arsenopyrite-type RuSbTe; DFT (r2SCAN); number of electrons in occupied 5s states per Te atom: 1.7; occupied Te 5s band centre relative to the VBM: -11.95 eV; number of electrons in occupied 5p states per Te atom: 4.0; occupied Te 5p band centre relative to the VBM: -3.81 eV
Y3Pt3Ga8 in C2/m; DFT (r2SCAN); number of electrons in occupied 4d states per Y atom: 2.1; mean energy of the filled yttrium 4d states measured from the Fermi level: -2.96 eV; number of electrons in occupied 5d states per Pt atom: 8.9; mean energy of the filled platinum 5d states measured from the Fermi level: -3.91 eV; number of electrons in occupied 4s states per Ga atom: 1.0; mean energy of the filled gallium 4s states measured from the Fermi level: -7.04 eV
C10H8N6O7 in P-1; r2SCAN+rVV10; number of electrons in occupied 2p states per C atom: 2.4; occupied C 2p band centre relative to the VBM: -5.37 eV; number of electrons in occupied 1s states per H atom: 0.6; occupied H 1s band centre relative to the VBM: -6.66 eV; number of electrons in occupied 2p states per O atom: 4.4; occupied O 2p band centre relative to the VBM: -3.53 eV
TiVRhGa in F-43m; DFT (r2SCAN); number of electrons in occupied 4s states per Ga atom: 1.2; occupied Ga 4s band centre relative to the VBM: -7.82 eV; number of electrons in occupied 4p states per Ga atom: 2.6; occupied Ga 4p band centre relative to the VBM: -3.60 eV
W3MoTe2Se2S4 in P3m1; r2SCAN+rVV10; number of electrons in occupied 5p states per Te atom: 4.1; mean energy of the filled tellurium 5p states measured from the Fermi level: -3.65 eV; number of electrons in occupied 4p states per Se atom: 4.2; mean energy of the filled selenium 4p states measured from the Fermi level: -4.03 eV; number of electrons in occupied 3p states per S atom: 4.3; mean energy of the filled sulfur 3p states measured from the Fermi level: -4.70 eV
Pd9Pt2Ag in P4/mmm; DFT (r2SCAN); number of electrons in occupied 4d states per Pd atom: 9.3; mean energy of the filled palladium 4d states measured from the Fermi level: -2.54 eV; number of electrons in occupied 5d states per Pt atom: 9.0; mean energy of the filled platinum 5d states measured from the Fermi level: -2.93 eV; number of electrons in occupied 4d states per Ag atom: 9.8; mean energy of the filled silver 4d states measured from the Fermi level: -4.20 eV
Ba2Au3Al4Ge in P-4m2; DFT (r2SCAN); number of electrons in occupied 5p states per Ba atom: 5.9; mean energy of the filled barium 5p states measured from the Fermi level: -13.33 eV; number of electrons in occupied 5d states per Au atom: 9.6; mean energy of the filled gold 5d states measured from the Fermi level: -5.16 eV; number of electrons in occupied 3p states per Al atom: 2.4; mean energy of the filled aluminum 3p states measured from the Fermi level: -2.95 eV
NaThO(AsO4) in C2/c; DFT (r2SCAN); number of electrons in occupied 6d states per Th atom: 1.4; occupied Th 6d band centre relative to the VBM: -3.09 eV; number of electrons in occupied 5f states per Th atom: 0.7; occupied Th 5f band centre relative to the VBM: -1.80 eV; number of electrons in occupied 4s states per As atom: 0.5; occupied As 4s band centre relative to the VBM: -8.65 eV
Y2MgAl in Fm-3m; DFT (r2SCAN); number of electrons in occupied 4d states per Y atom: 2.3; mean energy of the filled yttrium 4d states measured from the Fermi level: -1.50 eV; number of electrons in occupied 3p states per Al atom: 2.7; mean energy of the filled aluminum 3p states measured from the Fermi level: -1.80 eV
LiSrScS3 in P2_1/m; DFT (r2SCAN); number of electrons in occupied 3d states per Sc atom: 1.6; number of electrons in occupied 3p states per S atom: 5.1; occupied S 3p band centre relative to the VBM: -1.87 eV
BaAg4Ga2 in Cmmm; DFT (r2SCAN); number of electrons in occupied 4p states per Ga atom: 2.7; mean energy of the filled gallium 4p states measured from the Fermi level: -2.32 eV
SrIr2Al10 in Cmcm; DFT (r2SCAN); number of electrons in occupied 5d states per Ir atom: 8.2; mean energy of the filled iridium 5d states measured from the Fermi level: -3.91 eV; number of electrons in occupied 3p states per Al atom: 2.2; mean energy of the filled aluminum 3p states measured from the Fermi level: -4.31 eV